Calculated properties

formula & space group & theory & result \\
\hline
ZrAl3-type TlPd$_3$ & I4/mmm & PBE & DOS within ~0.4 eV of E$_F$ 0.436 states/eV per atom \\
WMoTe4 & P21/m & PBE+D3(BJ) & atomic volume 24.3 Å^3/atom \\